crystal  space group  system  functional  remark  result  experiment
RbCdP  P-6m2  -  DFT-PBEsol  -  lowest zone-center optical phonon frequency (negative if imaginary) 68.66 1/cm  -
Cu2ScMg  No. 194  -  DFT-r2SCAN  -  intrinsic resistivity at 300 K 20.7 μΩ-cm  -
Na2MoOF5  I4mm  -  DFT-PBEsol  without LO-TO splitting  maximum zone-center phonon frequency (no LO-TO splitting) 941 1/cm  -
BSe  R-3m  at 0.5 GPa  r²SCAN+D3(BJ)  without LO-TO splitting  maximum zone-center phonon frequency (no LO-TO splitting) 1047 1/cm  -
MgYPdRh  F-43m  -  DFT-HSE06  doubtful: it includes the strain energy of another functional's geometry  E_f -0.89 eV/atom  -
GaInNAs  No. 160  -  SCAN  doubtful: it includes the strain energy of another functional's geometry  E_f -0.01 eV/atom  -
Ag5Pt  No. 187  -  EAM (force field)  -  V/N 16.5 Å^3/atom  -
SnMgBr6  No. 148  under biaxial strain of +3% in the (0001) plane, other dimensions fixed  DFT-r2SCAN  -  lowest zone-center optical phonon frequency (negative if imaginary) 53.40 1/cm; mean high-frequency relative permittivity 4.314; directionally averaged long-wavelength refractive index 2.077  -
Pt3Mo  No. 194  -  EAM (force field)  -  highest Gamma-point phonon wavenumber of the calculated cell 177.4 1/cm  -
Pb2GeSn  No. 166  -  DFT-r2SCAN  -  crystal density 7.118 g/cc; average nearest-neighbour interatomic distance 2.760 Å; cell length a 4.628 Å; cell length c 45.70 Å; average Pb-site bond length (4 nearest neighbors) 2.877 Å  -
Cs3AuC4N4  R3c  -  DFT-HSE06  -  elastic constant C33 21.71 GPa; elastic constant C44 4.07 GPa; Poisson's ratio (Hill) 0.356; longitudinal sound velocity v_l (polycrystalline) 2.059 km s⁻¹; polycrystalline shear wave velocity 0.973 km s⁻¹; elastic Debye temperature θ_D 109.2 K  -
Y2BiO2  I4/mmm  -1.2% biaxial strain in the (100) plane  DFT-r2SCAN  -  cell length c 13.33 Å; crystal density 6.973 g/cc; average nearest-neighbour interatomic distance 2.476 Å; shortest bond length from Y to its first coordination sphere 2.211 Å; longest Y–neighbour distance in the first coordination sphere 2.232 Å; strain perpendicular to the (100) plane 1.186 %  unstrained Y2BiO2 (ThCr2Si2 type, I4/mmm): a = 3.873, c = 13.264 Å (polycrystal, nominal O content x = 1.6, excess interstitial O, powder XRD Rietveld)